First-principles data

CaCo3(CO3)4 in P1, triclinic by r2SCAN+U => elastic constant (C44) 39.6 GPa, elastic constant (C55) 33.4 GPa, elastic constant (C66) 35.3 GPa, elastic constant (C14) -6.1 GPa, elastic constant (C15) -16.4 GPa, elastic constant (C16) -15.6 GPa
Y6PtAs2S3 in C2/m, monoclinic by DFT-r2SCAN => elastic constant (C46) -9.4 GPa
W3Pt11 in Amm2, orthorhombic by DFT-r2SCAN => elastic constant (C44) 118 GPa, elastic constant (C55) 76.5 GPa, elastic constant (C66) 58.3 GPa
V2RuN in R3m, rhombohedral by DFT-r2SCAN => elastic constant (C11) 501 GPa, elastic constant (C12) 164 GPa, elastic constant (C13) 184 GPa, elastic constant (C33) 531 GPa, elastic constant (C44) 92.7 GPa, elastic constant (C14) -1.4 GPa
YRuGa2 in P2_1/m, monoclinic by DFT-r2SCAN => elastic constant (C11) 207 GPa, elastic constant (C12) 102 GPa, elastic constant (C13) 68.9 GPa, elastic constant (C22) 156 GPa, elastic constant (C23) 68.5 GPa, elastic constant (C33) 146 GPa
La2Si3O9 in C2/m, monoclinic by DFT-r2SCAN => elastic constant (C11) 357 GPa, elastic constant (C12) 127 GPa, elastic constant (C13) 128 GPa, elastic constant (C22) 301 GPa, elastic constant (C23) 105 GPa, elastic constant (C33) 210 GPa
Au4Al3 in I4/mmm, tetragonal by DFT-r2SCAN => elastic constant (C11) 141 GPa, elastic constant (C12) 117 GPa, elastic constant (C13) 104 GPa, elastic constant (C33) 259 GPa, elastic constant (C44) 42.5 GPa, elastic constant (C66) 51.7 GPa
ScRhIn5 in P4/mmm by DFT-r2SCAN => elastic constant (C11) 142 GPa, elastic constant (C12) 43.3 GPa, elastic constant (C13) 61.5 GPa, elastic constant (C33) 131 GPa, elastic constant (C44) 33.2 GPa, elastic constant (C66) 30.1 GPa
Sr2AsN2 in C2/m, monoclinic by DFT-r2SCAN => elastic constant (C11) 99.0 GPa, elastic constant (C12) 11.0 GPa, elastic constant (C13) 31.4 GPa, elastic constant (C22) 67.0 GPa, elastic constant (C23) 18.6 GPa, elastic constant (C33) 38.1 GPa
Hf2AuC in P63/mmc by DFT-r2SCAN => elastic constant (C11) 287 GPa, elastic constant (C12) 106 GPa, elastic constant (C13) 114 GPa, elastic constant (C33) 275 GPa, elastic constant (C44) 40.2 GPa
CaYGa2 in Amm2, orthorhombic by DFT-r2SCAN => elastic constant (C44) 32.7 GPa, elastic constant (C55) 44.7 GPa, elastic constant (C66) 55.6 GPa
ZrAuZn3 in P2_1/m, monoclinic by DFT-r2SCAN => elastic constant (C46) 0.0 GPa
NiV2O6 in C2/c by r2SCAN+U => elastic constant (C44) 31.7 GPa, elastic constant (C55) 38.0 GPa, elastic constant (C66) 50.0 GPa, elastic constant (C15) 1.7 GPa, elastic constant (C25) -7.6 GPa, elastic constant (C35) -0.3 GPa
Zn2TeSe in R3m, rhombohedral by r2SCAN+rVV10 => elastic constant (C11) 101 GPa, elastic constant (C12) 39.6 GPa, elastic constant (C13) 34.4 GPa, elastic constant (C33) 109 GPa, elastic constant (C44) 23.5 GPa, elastic constant (C14) -9.5 GPa
Y3ScP4 in P2/c, monoclinic by DFT-r2SCAN => elastic constant (C44) 76.3 GPa, elastic constant (C55) 76.1 GPa, elastic constant (C66) 63.9 GPa, elastic constant (C15) -17.1 GPa, elastic constant (C25) 16.8 GPa, elastic constant (C35) -0.1 GPa
CoP2O6 in C2/c, monoclinic by r2SCAN+U => elastic constant (C11) 88.1 GPa, elastic constant (C12) 42.3 GPa, elastic constant (C13) 46.8 GPa, elastic constant (C22) 145 GPa, elastic constant (C23) 67.1 GPa, elastic constant (C33) 107 GPa
YNiSn in Pnma by DFT-r2SCAN => elastic constant (C44) 54.3 GPa, elastic constant (C55) 53.2 GPa, elastic constant (C66) 52.1 GPa
InSi23 in Pm-3n, cubic by DFT-r2SCAN => elastic constant (C11) 145 GPa, elastic constant (C12) 51.4 GPa, elastic constant (C44) 56.1 GPa
Ca2CuSi3 in Fmmm by DFT-r2SCAN => elastic constant (C11) 205 GPa, elastic constant (C12) 21.4 GPa, elastic constant (C13) 45.5 GPa, elastic constant (C22) 110 GPa, elastic constant (C23) 20.8 GPa, elastic constant (C33) 206 GPa
MgSnF6 in R-3, rhombohedral by DFT-r2SCAN => elastic constant (C11) 53.6 GPa, elastic constant (C12) -19.6 GPa, elastic constant (C13) 21.6 GPa, elastic constant (C33) 88.2 GPa, elastic constant (C44) 47.8 GPa, elastic constant (C14) -21.6 GPa
Sc6Ag5In in Cmmm, orthorhombic by DFT-r2SCAN => elastic constant (C11) 142 GPa, elastic constant (C12) 41.7 GPa, elastic constant (C13) 74.3 GPa, elastic constant (C22) 144 GPa, elastic constant (C23) 72.4 GPa, elastic constant (C33) 110 GPa
Sc4RuCu2Al in R-3m, rhombohedral by DFT-r2SCAN => elastic constant (C11) 167 GPa, elastic constant (C12) 83.6 GPa, elastic constant (C13) 54.7 GPa, elastic constant (C33) 199 GPa, elastic constant (C44) 45.0 GPa, elastic constant (C14) -9.8 GPa
BiTi2TaO8 in C2/m, monoclinic by DFT-r2SCAN => elastic constant (C44) 107 GPa, elastic constant (C55) 53.4 GPa, elastic constant (C66) 42.9 GPa, elastic constant (C15) 30.6 GPa, elastic constant (C25) -31.2 GPa, elastic constant (C35) -3.6 GPa
SrCa2RhO6 in P2_1/c, monoclinic by DFT-r2SCAN => elastic constant (C11) 186 GPa, elastic constant (C12) 87.5 GPa, elastic constant (C13) 69.1 GPa, elastic constant (C22) 210 GPa, elastic constant (C23) 50.2 GPa, elastic constant (C33) 159 GPa